First-principles data

Task: estimate the GGA-PBEsol result for Al1 As4 Ga3 In2 Sb2 in Cm.
Answer: energy of mixing from In2Ga3AlAs6 and In2Ga3AlSb6 in the Cm structure 12.66 meV/atom